Calculated properties

* orthorhombic LiH2N in #56: HSE06@PBE computed smallest direct gap 4.625 eV
* LaBiAl2O6 in P4/mmm: HSE06@PBE computed smallest direct gap 4.689 eV
* monoclinic CuScCl2Br2 in #8: PBE+D3(BJ) computed smallest direct gap 0.692 eV
* rhombohedral PbCdSSe in #160, +1% biaxial strain in the (11-20) plane: HSE06@PBE computed smallest direct gap 1.444 eV